DFT results

1. gamma-CaSO4 (space group P6222): r2SCAN S 3p orbital occupancy per atom 1.2, occupied S 3p band center relative to the valence band maximum -6.00 eV, O 2p orbital occupancy per atom 5.0, occupied O 2p band center relative to the valence band maximum -2.70 eV